Simulation summary

Formula; Space group; Case; Theory; Remark; Result
tetragonal Ru2Al3; I4/mmm; vacancy-mediated Zn diffusion, substitutional on the Al site, paired with an Al vacancy, chemical potentials limited by the elemental phases or spontaneous vacancy formation, competing compounds neglected; DFT-r2SCAN; "this method missed its lab check; an upper bound; diffusion in real samples may be far faster"; "activation energy of diffusion with equilibrium vacancies (Ru-rich) 2.92 eV; activation energy of diffusion with equilibrium vacancies (Al-rich) 4.19 eV"
cubic TaC; Fm-3m; vacancy-mediated Sc diffusion, substitutional on the Ta site, paired with a Ta vacancy, chemical potentials limited by the elemental phases or spontaneous vacancy formation, competing compounds neglected; RPBE on r2SCAN geometries; "the same calculation in r2SCAN missed its lab check; a saddle isn't fully relaxed; diffusion in real samples may be far faster"; "activation energy of diffusion with equilibrium vacancies (Ta-rich) 8.01 eV; activation energy of diffusion with equilibrium vacancies (C-rich) 7.59 eV"
tetragonal Nb4N3; I4/mmm; vacancy-mediated Mg diffusion, substitutional on the Nb site, paired with a Nb vacancy, chemical potentials limited by the elemental phases or spontaneous vacancy formation, competing compounds neglected; PBEsol on r2SCAN geometries; "the same calculation in r2SCAN missed its lab check; diffusion in real samples may be far faster"; "activation energy of diffusion with equilibrium vacancies (Nb-rich) 5.63 eV; activation energy of diffusion with equilibrium vacancies (N-rich) 3.59 eV"
tetragonal Ti2CN; I4_1/amd; vacancy-mediated Sn diffusion, atomically ordered alloy, impurity substituting for titanium and paired with a vacant titanium site; PBEsol on r2SCAN geometries; "the same calculation in r2SCAN missed its lab check; diffusion in real samples may be far faster"; activation energy of diffusion with equilibrium vacancies (against bulk Ti) 10.17 eV
orthorhombic Ni2Si; Pnma; vacancy-mediated Zn diffusion, Ni-site species + V_Ni pair, cell setting b < a < c, chemical-potential range cut off by elemental precipitation or spontaneous vacancies, stability against other compounds not imposed; PBEsol on r2SCAN geometries; "the same calculation in r2SCAN missed its lab check; diffusion in real samples may be far faster"; "activation energy of diffusion with equilibrium vacancies (Ni-rich) 2.39 eV; activation energy of diffusion with equilibrium vacancies (Si-rich) 1.45 eV"
ScAl; Pm-3m; Ir migration by the vacancy mechanism, on Sc's site, paired with a vacancy of Sc, rich limits set by the pure elements or spontaneous vacancies, ignoring other compounds; PBEsol on r2SCAN geometries; "the same calculation in r2SCAN missed its lab check; may not be converged with the cell's size; diffusion in real samples may be far faster"; "activation energy of diffusion with equilibrium vacancies (Sc-rich) 2.49 eV; activation energy of diffusion with equilibrium vacancies (Al-rich) 1.56 eV"
Mo3Al; Pm-3n; Be migration by the vacancy mechanism, starting from Be on Mo's site and a vacancy of Mo, whose lowest pair has Be moved to Al's site, rich limits set by the pure elements or spontaneous vacancies, ignoring other compounds; DFT-r2SCAN; "this method missed its lab check; an upper bound; diffusion in real samples may be far faster"; "activation energy of diffusion with equilibrium vacancies (Mo-rich) 5.41 eV; activation energy of diffusion with equilibrium vacancies (Al-rich) 5.06 eV"
tetragonal CuAl2; I4/mcm; vacancy-mediated La diffusion, substitutional on the Al site, paired with an Al vacancy, chemical potentials limited by the elemental phases or spontaneous vacancy formation, competing compounds neglected; optB86b-vdW on r2SCAN geometries; "the same calculation in r2SCAN missed its lab check; an upper bound; diffusion in real samples may be far faster"; "activation energy of diffusion with equilibrium vacancies (Cu-rich) 1.60 eV; activation energy of diffusion with equilibrium vacancies (Al-rich) 1.84 eV"
hexagonal Pd2Si; P-62m; vacancy-mediated Cu diffusion, substitutional on the Pd site, paired with a Pd vacancy, chemical potentials limited by the elemental phases or spontaneous vacancy formation, competing compounds neglected; RPBE on r2SCAN geometries; "the same calculation in r2SCAN missed its lab check; diffusion in real samples may be far faster"; "activation energy of diffusion with equilibrium vacancies (Pd-rich) 2.22 eV; activation energy of diffusion with equilibrium vacancies (Si-rich) 1.23 eV"
WSi2; I4/mmm; Sb migration by the vacancy mechanism, on Si's site, paired with a vacancy of Si, rich limits set by the pure elements or spontaneous vacancies, ignoring other compounds; RPBE on r2SCAN geometries; "the same calculation in r2SCAN missed its lab check; may not be converged with the cell's size; diffusion in real samples may be far faster"; "activation energy of diffusion with equilibrium vacancies (W-rich) 1.33 eV; activation energy of diffusion with equilibrium vacancies (Si-rich) 1.79 eV"
trigonal Ni2Al3; P-3m1; vacancy-mediated Zn diffusion, substitutional on the Al site, paired with an Al vacancy, chemical potentials limited by the elemental phases or spontaneous vacancy formation, competing compounds neglected; DFT-r2SCAN; "this method missed its lab check; an upper bound; diffusion in real samples may be far faster"; "activation energy of diffusion with equilibrium vacancies (Ni-rich) 2.95 eV; activation energy of diffusion with equilibrium vacancies (Al-rich) 4.01 eV"
ZrC; Fm-3m; Ge migration by the vacancy mechanism, on Zr's site, paired with a vacancy of Zr, rich limits set by the pure elements or spontaneous vacancies, ignoring other compounds; optB86b-vdW on r2SCAN geometries; "the same calculation in r2SCAN missed its lab check; a lower path may be missing; diffusion in real samples may be far faster"; "activation energy of diffusion with equilibrium vacancies (Zr-rich) 9.55 eV; activation energy of diffusion with equilibrium vacancies (C-rich) 8.36 eV"
cubic HfN; Fm-3m; vacancy-mediated Ir diffusion, substitutional on the Hf site, paired with a Hf vacancy, chemical potentials limited by the elemental phases or spontaneous vacancy formation, competing compounds neglected; PBEsol on r2SCAN geometries; "the same calculation in r2SCAN missed its lab check; diffusion in real samples may be far faster"; "activation energy of diffusion with equilibrium vacancies (Hf-rich) 4.69 eV; activation energy of diffusion with equilibrium vacancies (N-rich) 2.79 eV"
ZrSi2; Cmcm; Ni migration by the vacancy mechanism, on Zr's site, paired with a vacancy of Zr, axes c < a < b, rich limits set by the pure elements or spontaneous vacancies, ignoring other compounds; RPBE on r2SCAN geometries; "the same calculation in r2SCAN missed its lab check; diffusion in real samples may be far faster"; "activation energy of diffusion with equilibrium vacancies (Zr-rich) 6.20 eV; activation energy of diffusion with equilibrium vacancies (Si-rich) 4.54 eV"
cubic RuSi; Pm-3m; vacancy-mediated Li diffusion, substitutional on the Si site, paired with a Si vacancy, chemical potentials limited by the elemental phases or spontaneous vacancy formation, competing compounds neglected; RPBE on r2SCAN geometries; "the same calculation in r2SCAN missed its lab check; may not be converged with the cell's size; diffusion in real samples may be far faster"; "activation energy of diffusion with equilibrium vacancies (Ru-rich) 2.41 eV; activation energy of diffusion with equilibrium vacancies (Si-rich) 2.88 eV"
TiN; Fm-3m; Bi migration by the vacancy mechanism, on N's site, paired with a vacancy of N, rich limits set by the pure elements or spontaneous vacancies, ignoring other compounds; RPBE on r2SCAN geometries; "the same calculation in r2SCAN missed its lab check; diffusion in real samples may be far faster"; "activation energy of diffusion with equilibrium vacancies (Ti-rich) 2.33 eV; activation energy of diffusion with equilibrium vacancies (N-rich) 4.09 eV"